| Compound | System | Functional | Remark | Result |
|---|---|---|---|---|
| OH-terminated amorphous SiO2 (4.1 OH nm⁻²) | reaction [C4H12NSi]* + Mo(C6H6)2 → [C4H12NSi]Mo(C6H6)* + C6H6 at a full inhibitor layer of bis(dimethylamino)dimethylsilane (bound by SiMe2(NMe2)2 + H* → SiC4H12N* + C2H7N; 2.1 per nm²), 1.45 nm² of surface per supercell | rev-vdW-DF2//r2SCAN+rVV10 | not checked against measurements; from a constrained structure, not a true saddle; one patch of a glass that a learned potential made; the slab has a lower form | activation barrier (from the adsorbed state) 1.89 eV |
| Si(100)-2×1 surface with one NH2 and one H per dimer and all NH2 groups aligned on one side of the row | reaction N-H* + AlMe2(OiPr) → N-AlMe(OiPr)* + CH4 (first ligand exchange), simulation box cross-sectional area: 1.18 nm2 | RPBE//r2SCAN+rVV10 | r2SCAN+rVV10 missed its lab check on barriers | activation barrier (from the adsorbed state) 1.03 eV; transition-state energy (relative to the separated reactants) 0.69 eV; reverse barrier (from the adsorbed products) 1.28 eV |